First-principles data

Formula & Space group & Functional & Remark & Result \\
\hline
rhombohedral CaGeS$_{2}$O$_{8}$ & R$\bar{3}$m, no. 166 & HSE & - & calculated minimum direct band gap 5.289 eV \\
hexagonal TlYbS$_{2}$ & P6$_{3}$/mmc, no. 194 & HSE & 4f levels left out & calculated minimum direct band gap 3.035 eV; G$_{H}$ 27.89 GPa; Hill Young's modulus E$_{H}$ 70.62 GPa; C$_{11}$ 91.96 GPa; C$_{12}$ 29.66 GPa; C$_{13}$ 28.75 GPa \\